| compound | space group | method | remark | result |
|---|---|---|---|---|
| La2C2P4ClF | Pm | PET-MAD-S 1.6 (machine-learned potential) | - | bulk elastic modulus 44 GPa |
| NaPbIrH6 | F-43m, #216 | HSE06 hybrid DFT | without LO-TO splitting | maximum zone-center phonon frequency (no LO-TO splitting) 2044 1/cm |
| HfTiZr2S6Se2 | Cm | rVV10 | doubtful: the cell and its end members may not have kept one structure | ΔE_mix vs. Pm HfZrS3Se and Pm TiZrS3Se 3.944 meV/atom |
| NiAl7 | Fm-3m, #225 | DFT-LDA | - | cell volume per atom 14.5 Å^3/atom |